First-principles data

According to r²SCAN+rVV10, Cs₂LiGdCl₆ (Fm3̄m) has a field gradient Vzz (Cs) of 0.00 ×10²¹ V/m², a field gradient Vzz (Li) of 0.00 ×10²¹ V/m², a field gradient Vzz (Gd) of 0.00 ×10²¹ V/m², a field gradient Vzz (Cl) of 3.75 ×10²¹ V/m², a field gradient's asymmetry (Cl) of 0.00 and a quadrupole coupling size (Cl) of 7.41 MHz. At the r²SCAN+U level, Sr₂TbCu₂GaO₇ (Ima2) shows a field gradient Vzz (Sr) of -3.23 ×10²¹ V/m², a field gradient's asymmetry (Sr) of 0.58, a quadrupole coupling size (Sr) of 23.8 MHz, a highest NQR line (Sr) of 3.86 MHz, a field gradient Vzz (Cu) of -9.81 ×10²¹ V/m² and a field gradient's asymmetry (Cu) of 0.04. According to r²SCAN, Li₆HfTi₂N₆ (P3̄) has a field gradient Vzz (N) of 1.73 ×10²¹ V/m², a field gradient's asymmetry (N) of 0.59, a quadrupole coupling size (N) of 0.856 MHz and a highest NQR line (N) of 0.768 MHz. According to r²SCAN, Nb₅Ru₁₀AlB₄ (P4/m) has a field gradient Vzz (Al) of 0.64 ×10²¹ V/m², a field gradient's asymmetry (Al) of 0.00, a quadrupole coupling size (Al) of 2.28 MHz, a highest NQR line (Al) of 0.684 MHz, a field gradient Vzz (B) of 0.16 ×10²¹ V/m² and a field gradient's asymmetry (B) of 0.48.